Calculated properties

compound	case	method	remark	result
(2×2)-O_hcp/Ru(0001) at θ_O = 0.25	I atom (bonded to Hf, and to Ru of the surface) of intact adsorbed HfI4, coverage 0.99 per nm²	RPBE ΔSCF on r²SCAN+rVV10 geometries	its lab check passed, but had no case like this; partly dissociated, with a bond stretched by over 18%; a bond of the surface opens	I 3d5/2 core-level binding energy relative to E$_{F}$ (calibrated against one experimental peak) 619.58 eV
amorphous SiO2 with 4.1 Si-CH3 per nm²	I atom (bonded to Hf; one of 4 alike) of intact adsorbed HfI4, coverage 0.69 per nm²	r²SCAN ΔSCF on r²SCAN+rVV10 geometries	its lab check passed, but had no case like this; one small patch, and a learned potential made the glass; at best metastable, as a reacted form is lower	E$_{B}$(I 3d5/2) (adsorbate-free surface E$_{vac}$ = 0, calibrated to one experimental line) 623.79 eV
hydroxyl-covered monoclinic HfO$_{2}$($\bar{1}$11) with OH densities of 2.3 nm⁻² (terminal) and 2.3 nm⁻² (bridging)	I atom (in HHfI2O; bonded to Hf, and to Hf of the surface; accepting an H bond from O) of the adsorbed product of the step O-HfI3* + H2O → O-HfI2(OH)* + HI (earlier: HfI4 binds at O-H and loses I as HI), coverage 0.76 per nm²	PBEsol ΔSCF on r²SCAN+rVV10 geometries	its lab check passed, but had no case like this; the product may have lower forms	E$_{B}$(I 3d5/2) (adsorbate-free surface E$_{vac}$ = 0, calibrated to one experimental line) 624.32 eV
clean α-Al$_{2}$O$_{3}$(0001)	I atom (bonded to Al of the surface) of reacted TiI4 (split into I3Ti (on Al and O) and I (on Al)), coverage 0.73 per nm²	r²SCAN ΔSCF on r²SCAN+rVV10 geometries	its lab check passed, but had no case like this; other products may be lower	E$_{B}$(I 3d5/2) (adsorbate-free surface E$_{vac}$ = 0, calibrated to one experimental line) 623.57 eV